Computed values

* PbSnSe2 in Amm2: r²SCAN+rVV10 lattice constant a 4.325 Å, unit-cell edge length b 4.271 Å, c 11.91 Å, ρ_calc 7.306 g/cm3, mean NN distance 2.765 Å, shortest bond length from Pb to its first coordination sphere 2.867 Å
* Sn3Ni3Cu in Cm: PET-OMat-S (machine-learned potential) Hill-averaged shear modulus GH 33.09 GPa, Young's modulus E in the Hill approximation 89.53 GPa, Voigt-Reuss-Hill Poisson ratio ν_VRH 0.353, longitudinal sound velocity vl (polycrystalline) 4.190 km/s, transverse sound velocity vt of the polycrystalline aggregate 1.998 km/s, Debye temperature from elastic constants 259.9 K